{"compound": "RuTaO5", "space_group": "P21/c", "method": "r2SCAN+rVV10", "computed direct gap Eg^dir [eV]": 0.35}
{"compound": "AuF7SnSr", "space_group": "Ima2, no. 46", "method": "r²SCAN", "total magnetic moment per atom [μB per atom]": 0.00}
{"compound": "GaLi2Mn2Te5", "space_group": "P1, no. 1", "method": "r²SCAN", "ρ_calc [g cm⁻³]": 4.52, "E_compound − E_competing phases [meV per atom]": 70, "atomisation energy per atom [eV atom⁻¹]": 3.03, "DOS(EF) [per eV per atom]": 0.33}
{"compound": "O5SnSr4", "space_group": "Cm, no. 8", "method": "r²SCAN", "formation enthalpy [eV atom⁻¹]": -2.66}